Calculated properties

Q: What does r2SCAN give for SiC (space group P63mc) (4H, biaxial tension, εxx = εyy, σzz = 0, z ⊥ (0001))?
A: The strain normal to the plane (at 0.8% biaxial strain) is -0.1 %, the strain normal to the plane (at 2% biaxial strain) is -0.3 %, the strain normal to the plane (at 4% biaxial strain) is -0.6 %, the strain normal to the plane (at 6% biaxial strain) is -0.9 %, the strain normal to the plane (at 8% biaxial strain) is -1.1 % and the strain normal to the plane (at 10% biaxial strain) is -1.3 %.

Task: estimate the r2SCAN result for Rh (space group Fm-3m) (under (001)[100] shear, all other stress components relaxed).
Answer: strain normal to the plane (at 1.4% shear strain) 0.0 %, strain normal to the plane (at 3.5% shear strain) 0.2 %, strain normal to the plane (at 7% shear strain) 0.8 %, strain normal to the plane (at 10.5% shear strain) 1.7 %, strain normal to the plane (at 12.2% shear strain) 2.4 % and strain normal to the plane (at 14% shear strain) 3.1 %

Q: What does r2SCAN give for an ordered alloy formed by replacing 1 out of every 6 Ga atoms with In in GaN (space group P63mc) (wurtzite, charge-neutral Ga5InN6 supercell, space group P31m, (10-10)[-12-10] shear, other stress components relaxed)?
A: The strain normal to the plane (at 21% shear strain) is 2.5 %, the strain normal to the plane (at 24.5% shear strain) is 3.1 %, the strain normal to the plane (at 28% shear strain) is 3.7 % and the strain normal to the plane (at 31.5% shear strain) is 4.2 %.

Q: What does r2SCAN give for MoSi2 (space group I4/mmm) (C11b-type structure, fully relaxed shear deformation in the (010)[100] system)?
A: The strain normal to the plane (at 1.4% shear strain) is 0.0 %, the strain normal to the plane (at 3.5% shear strain) is 0.1 %, the strain normal to the plane (at 7% shear strain) is 0.4 %, the strain normal to the plane (at 10.5% shear strain) is 1.0 % and the strain normal to the plane (at 14% shear strain) is 1.7 %.

Task: estimate the r2SCAN result for an ordered alloy formed by replacing 1 out of every 8 Al atoms with Zn in AlN (space group P63mc) (wurtzite, charge-neutral Al7ZnN8 supercell, space group P3m1, (10-10)[-12-10] shear, other stress components relaxed).
Answer: strain normal to the plane (at 21% shear strain) 2.5 %, strain normal to the plane (at 23.3% shear strain) 2.9 %, strain normal to the plane (at 24.5% shear strain) 3.0 %, strain normal to the plane (at 26.2% shear strain) 3.3 % and strain normal to the plane (at 28% shear strain) 3.4 %

Q: What does r2SCAN give for HfO2 (space group P21/c) (monoclinic baddeleyite phase, a < b < c, β = 100°, sheared on the (011) plane in the [-100] direction, other stresses relaxed to zero)?
A: The strain normal to the plane (at 1.4% shear strain) is -0.1 %, the strain normal to the plane (at 3.5% shear strain) is -0.2 %, the strain normal to the plane (at 7% shear strain) is -0.4 %, the strain normal to the plane (at 10.5% shear strain) is -0.5 %, the strain normal to the plane (at 14% shear strain) is -0.6 % and the strain normal to the plane (at 15.8% shear strain) is -0.9 %.

Q: What does r2SCAN give for NiAl (space group Pm-3m) (under (112)[-1-11] shear, all other stress components relaxed)?
A: The strain normal to the plane (at 21% shear strain) is 4.9 %, the strain normal to the plane (at 24.5% shear strain) is 5.5 %, the strain normal to the plane (at 28% shear strain) is 6.0 %, the strain normal to the plane (at 31.5% shear strain) is 6.4 %, the strain normal to the plane (at 35% shear strain) is 6.5 % and the strain normal to the plane (at 38.5% shear strain) is 6.3 %.

Q: What does r2SCAN give for an ordered alloy formed by replacing 1 out of every 2 Ge atoms with Sn in Ge (space group Fd-3m) (cell formula GeSn, SG F-43m, charge 0, shear plane (111), shear direction [11-2], other σij = 0)?
A: The strain normal to the plane (at 1.4% shear strain) is 0.0 %, the strain normal to the plane (at 3.5% shear strain) is 0.0 %, the strain normal to the plane (at 7% shear strain) is 0.1 %, the strain normal to the plane (at 10.5% shear strain) is 0.2 %, the strain normal to the plane (at 14% shear strain) is 0.3 % and the strain normal to the plane (at 17.5% shear strain) is 0.3 %.

Q: What does r2SCAN give for an ordered alloy formed by replacing 1 out of every 16 Si atoms with Be in Si (space group Fd-3m) (cell formula Si15Be, SG F-43m, charge 0, shear plane (111), shear direction [11-2], other σij = 0)?
A: The strain normal to the plane (at 1.4% shear strain) is 0.0 %, the strain normal to the plane (at 3.5% shear strain) is 0.0 %, the strain normal to the plane (at 7% shear strain) is -0.1 %, the strain normal to the plane (at 10.5% shear strain) is -0.3 %, the strain normal to the plane (at 14% shear strain) is -0.5 % and the strain normal to the plane (at 17.5% shear strain) is -0.6 %.

Task: estimate the r2SCAN result for ZrB2 (space group P6/mmm) (AlB2 structure, sheared on the (10-10) plane in the [0001] direction, all other stresses zero).
Answer: strain normal to the plane (at 1.4% shear strain) 0.0 %, strain normal to the plane (at 3.5% shear strain) 0.1 %, strain normal to the plane (at 7% shear strain) 0.4 %, strain normal to the plane (at 10.5% shear strain) 0.8 %, strain normal to the plane (at 14% shear strain) 1.4 % and strain normal to the plane (at 17.5% shear strain) 2.3 %

Task: estimate the r2SCAN result for BAs (space group F-43m) (under (111)[-1-12] shear, all other stress components relaxed).
Answer: strain normal to the plane (at 21% shear strain) 2.4 %, strain normal to the plane (at 24.5% shear strain) 3.3 %, strain normal to the plane (at 25.8% shear strain) 3.7 %, strain normal to the plane (at 28% shear strain) 4.4 % and strain normal to the plane (at 31.5% shear strain) 6.0 %

Task: estimate the r2SCAN result for ZnO (space group P63mc) (wurtzite, (11-20)[0001] shear, all other stress components relaxed) (remark: past the first instability in r2SCAN).
Answer: strain normal to the plane (at 28% shear strain) -6.2 %, strain normal to the plane (at 29.4% shear strain) -7.2 %, strain normal to the plane (at 31.5% shear strain) -9.0 % and strain normal to the plane (at 35% shear strain) -16.0 %

Task: estimate the r2SCAN result for Al2O3 (space group R-3c) (corundum lattice, balanced biaxial tensile strain parallel to (0001), unconstrained out of plane) (remark: past the first instability in r2SCAN).
Answer: strain normal to the plane (at 16% biaxial strain) -5.9 %, strain normal to the plane (at 18% biaxial strain) -6.0 %, strain normal to the plane (at 19.1% biaxial strain) -6.0 %, strain normal to the plane (at 19.6% biaxial strain) -6.1 %, strain normal to the plane (at 20% biaxial strain) -6.0 % and strain normal to the plane (at 20.5% biaxial strain) -6.0 %

Q: What does r2SCAN give for Nb (space group Im-3m) (under (110)[1-11] shear, all other stress components relaxed) (remark: the structure may change to another form before the highest stress)?
A: The strain normal to the plane (at 17.5% shear strain) is 1.0 %, the strain normal to the plane (at 21% shear strain) is 1.5 %, the strain normal to the plane (at 22.8% shear strain) is 1.8 % and the strain normal to the plane (at 24.5% shear strain) is 2.0 %.

Q: What does r2SCAN give for La2O3 (space group P-3m1) (A-type structure, in shear on (0001) along [-12-10], other stresses relaxed) (remark: the structure may change to another form before the highest stress; the indices depend on the axes' setting, which may be turned 180° about c from the usual one)?
A: The strain normal to the plane (at 24.5% shear strain) is 6.9 %, the strain normal to the plane (at 28% shear strain) is 8.0 %, the strain normal to the plane (at 31.5% shear strain) is 8.9 %, the strain normal to the plane (at 35% shear strain) is 9.7 %, the strain normal to the plane (at 38.5% shear strain) is 10.4 % and the strain normal to the plane (at 42% shear strain) is 11.0 %.

Task: estimate the r2SCAN result for TaAl3 (space group I4/mmm) (D022 structure, in shear on (010) along [100], other stresses relaxed).
Answer: strain normal to the plane (at 21% shear strain) 5.4 %, strain normal to the plane (at 24.5% shear strain) 7.6 %, strain normal to the plane (at 28% shear strain) 9.9 % and strain normal to the plane (at 31.5% shear strain) 12.7 %

Task: estimate the r2SCAN result for TiN (space group Fm-3m) (under (110)[001] shear, all other stress components relaxed) (remark: past the first instability in r2SCAN).
Answer: strain normal to the plane (at 31.5% shear strain) -0.9 %, strain normal to the plane (at 35% shear strain) -0.9 %, strain normal to the plane (at 38.5% shear strain) -0.2 %, strain normal to the plane (at 42% shear strain) 2.2 % and strain normal to the plane (at 45.5% shear strain) 4.9 %

Q: What does r2SCAN give for W (space group Im-3m) (relaxed (112)[-1-11] shear, constant hydrostatic P = 4 GPa, stress and strain measured from the pressurized state)?
A: The strain normal to the plane (at 1.4% shear strain) is 0.0 %, the strain normal to the plane (at 3.5% shear strain) is 0.0 %, the strain normal to the plane (at 7% shear strain) is 0.2 %, the strain normal to the plane (at 10.5% shear strain) is 0.5 %, the strain normal to the plane (at 14% shear strain) is 0.9 % and the strain normal to the plane (at 17.5% shear strain) is 1.5 %.

Task: estimate the r2SCAN result for Al3Sc (space group Pm-3m) (L12 structure, in shear on (111) along [1-10], other stresses relaxed).
Answer: strain normal to the plane (at 19.9% shear strain) 3.8 %, strain normal to the plane (at 21% shear strain) 4.1 %, strain normal to the plane (at 22.8% shear strain) 4.5 % and strain normal to the plane (at 24.5% shear strain) 4.7 %

Task: estimate the r2SCAN result for Ru (space group P63/mmc) ((0001)[1-100] shear test under a steady hydrostatic tensile preload of 2 GPa, otherwise free to deform, stress and strain zeroed after preloading).
Answer: strain normal to the plane (at 17.5% shear strain) 2.5 %

Q: What does r2SCAN give for SiO2 (space group P3121) (α-quartz phase, (10-10) biaxial tension with equal in-plane strains, zero out-of-plane normal stress)?
A: The strain normal to the plane (at 14% biaxial strain) is -8.6 %, the strain normal to the plane (at 16% biaxial strain) is -10.4 %, the strain normal to the plane (at 18% biaxial strain) is -12.2 %, the strain normal to the plane (at 20% biaxial strain) is -14.0 %, the strain normal to the plane (at 22% biaxial strain) is -15.5 % and the strain normal to the plane (at 22.5% biaxial strain) is -15.7 %.

Q: What does r2SCAN give for Mo (space group Im-3m) (relaxed (112)[-1-11] shear, constant hydrostatic P = 8 GPa, stress and strain measured from the pressurized state)?
A: The strain normal to the plane (at 19.2% shear strain) is 0.7 % and the strain normal to the plane (at 21% shear strain) is 0.9 %.

Task: estimate the r2SCAN result for Si3N4 (space group P63/m) (β-Si3N4 type, pure shear stress on the (01-10) plane in the [0001] direction).
Answer: strain normal to the plane (at 1.4% shear strain) 0.0 %, strain normal to the plane (at 3.5% shear strain) 0.0 %, strain normal to the plane (at 7% shear strain) 0.0 %, strain normal to the plane (at 10.5% shear strain) -0.1 %, strain normal to the plane (at 14% shear strain) -0.2 % and strain normal to the plane (at 17.5% shear strain) -0.3 %

Q: What does r2SCAN give for TiSi2 (space group Fddd) (C54 cell with b < a < c, fully relaxed shear deformation in the (011)[01-1] slip system)?
A: The strain normal to the plane (at 1.4% shear strain) is 0.0 %, the strain normal to the plane (at 3.5% shear strain) is 0.0 %, the strain normal to the plane (at 7% shear strain) is 0.2 %, the strain normal to the plane (at 10.5% shear strain) is 0.6 %, the strain normal to the plane (at 14% shear strain) is 1.2 % and the strain normal to the plane (at 17.5% shear strain) is 2.0 %.

Q: What does r2SCAN give for InP (space group F-43m) (under (111)[1-10] shear, all other stress components relaxed)?
A: The strain normal to the plane (at 1.4% shear strain) is 0.0 %, the strain normal to the plane (at 3.5% shear strain) is 0.0 %, the strain normal to the plane (at 7% shear strain) is 0.0 %, the strain normal to the plane (at 10.5% shear strain) is 0.0 %, the strain normal to the plane (at 14% shear strain) is 0.0 % and the strain normal to the plane (at 17.5% shear strain) is -0.1 %.

Q: What does r2SCAN give for Ir (space group Fm-3m) (under (111)[11-2] shear, all other stress components relaxed) (remark: past the first instability in r2SCAN)?
A: The strain normal to the plane (at 12.2% shear strain) is 1.2 %, the strain normal to the plane (at 14% shear strain) is 1.6 %, the strain normal to the plane (at 15% shear strain) is 1.9 % and the strain normal to the plane (at 17.5% shear strain) is 2.5 %.

Q: What does r2SCAN give for TaN (space group P-6m2) (WC structure, (0001) biaxial tension, equal in-plane strains, zero out-of-plane normal stress)?
A: The strain normal to the plane (at 12% biaxial strain) is -2.9 % and the strain normal to the plane (at 14% biaxial strain) is -3.2 %.

Q: What does r2SCAN give for GaAs (space group F-43m) (under (110)[001] shear, all other stress components relaxed)?
A: The strain normal to the plane (at 21% shear strain) is 1.2 %, the strain normal to the plane (at 24.5% shear strain) is 1.9 %, the strain normal to the plane (at 28% shear strain) is 3.1 %, the strain normal to the plane (at 31.5% shear strain) is 6.0 %, the strain normal to the plane (at 33.2% shear strain) is 8.3 % and the strain normal to the plane (at 35% shear strain) is 11.8 %.

Q: What does r2SCAN give for C (space group Fd-3m) ((111) biaxial tension, equal in-plane strains, zero out-of-plane normal stress)?
A: The strain normal to the plane (at 0.8% biaxial strain) is -0.1 %, the strain normal to the plane (at 2% biaxial strain) is -0.2 %, the strain normal to the plane (at 4% biaxial strain) is -0.3 %, the strain normal to the plane (at 6% biaxial strain) is -0.5 %, the strain normal to the plane (at 8% biaxial strain) is -0.6 % and the strain normal to the plane (at 10% biaxial strain) is -0.8 %.

Q: What does r2SCAN give for WSi2 (space group I4/mmm) (C11b-type structure, fully relaxed shear deformation in the (110)[1-11] system)?
A: The strain normal to the plane (at 1.4% shear strain) is 0.0 %, the strain normal to the plane (at 3.5% shear strain) is 0.1 %, the strain normal to the plane (at 7% shear strain) is 0.4 %, the strain normal to the plane (at 10.5% shear strain) is 0.9 %, the strain normal to the plane (at 14% shear strain) is 1.5 % and the strain normal to the plane (at 17.5% shear strain) is 2.2 %.

Task: estimate the r2SCAN result for BaTiO3 (space group P4mm) (tetragonal perovskite structure, in shear on (001) along [010], other stresses relaxed) (remark: in r2SCAN the structure is unstable, or nearly so, even before it's strained).
Answer: strain normal to the plane (at 1.4% shear strain) -1.4 %, strain normal to the plane (at 1.92% shear strain) -1.4 %, strain normal to the plane (at 2.4% shear strain) -1.3 %, strain normal to the plane (at 3.5% shear strain) -1.0 %, strain normal to the plane (at 7% shear strain) 0.4 % and strain normal to the plane (at 10.5% shear strain) 3.0 %

Task: estimate the r2SCAN result for CoSi2 (space group Fm-3m) (CaF2-type, (111) biaxial tension, equal in-plane strains, zero out-of-plane normal stress).
Answer: strain normal to the plane (at 0.8% biaxial strain) -0.6 %, strain normal to the plane (at 2% biaxial strain) -1.4 % and strain normal to the plane (at 4% biaxial strain) -2.6 %